C10H8Cl4CuN2 (P-1) | r2SCAN+rVV10 | shortest H–C distance: 1.08 Å | shortest N–C distance: 1.33 Å | shortest C–Cl distance: 1.72 Å | shortest N–Cu distance: 2.01 Å | shortest Cu–Cl distance: 2.27 Å
RaSrCe2O6 (P2_1/m) | DFT-r2SCAN | principal component of the electric field gradient at the radium site: 10.7 ×10²¹ V/m² | η_Q(Ra): 0.16 | principal component of the electric field gradient at the strontium site: -8.36 ×10²¹ V/m² | η_Q(Sr): 0.31 | absolute value of the nuclear quadrupole coupling constant of strontium: 61.7 MHz | Sr NQR frequency ν_NQR (highest line): 10.2 MHz
MgZr3Ti2 (P4/mmm) | DFT-r2SCAN (remark: metallic, and in good metals electrons carry most of the heat) | electronic thermal conductivity LσT at 300 K (Wiedemann–Franz): 10 W/(m·K) | bulk/shear modulus ratio: 1.91 | longitudinal acoustic velocity: 5.21 km/s | shear sound velocity: 2.89 km/s | mean sound velocity v_m: 3.22 km/s | T_D: 346 K | κ_ph,min: 0.80 W/(m·K)
Y7Pd2Se2 (Imm2) | DFT-r2SCAN | V/N: 25.8 Å^3/atom